Q: What does LDA give for Mg2CdZnO4 [P3m1]?
A: The calculated E_gap is 0.79 eV.

Task: estimate the PBEsol result for ordered Hf0.6Zr0.4C [R-3m, No. 166] (-1% uniaxial deformation along [0001]).
Answer: unit cell dimension a 3.283 Å, unit-cell edge length c 39.71 Å, mass density 10.46 g cm⁻³, mean NN distance 2.309 Å, smallest first-neighbour distance of zirconium 2.322 Å and first-shell Zr bond distance (max.) 2.325 Å

Q: What does LDA give for Au1 Ni2 Pd1 [I-4m2, No. 119]?
A: The D(E) averaged from about 0.2 eV below to about 0.2 eV above EF is 1.624 states/eV per atom, the mean Fermi velocity ⟨vF⟩ is 2.176 10⁵ m/s, the near-EF spin polarization is -75.50 % and the maximum atom-resolved spin moment is 0.610 μB.

Task: estimate the rSCAN result for B1 C1 W1 Zr1 [R3m, No. 160] (strained +2.25% in shear between [0001] and [1-100]).
Answer: D(E) averaged from about 0.2 eV below to about 0.2 eV above EF 0.383 states/eV per atom and mean Fermi velocity ⟨vF⟩ 4.699 10⁵ m/s